Calculated properties

Formula, Symmetry, System, Method, Result
NaAu3, R-3m, -, r2SCAN meta-GGA, bulk modulus 90 GPa
Cs3Al2TaO7, P63/mmc, -, r2SCAN meta-GGA, volume 15.9 Å³ per atom
MgSnN2, P4/mmm, -, r2SCAN meta-GGA, density 6.43 g/cm³; cohesive energy 3.95 eV/atom; states at Fermi level 0.087 per eV per atom
SrLaAu2Si2, P-6m2, no spin, r2SCAN meta-GGA, volume 24.0 Å³ per atom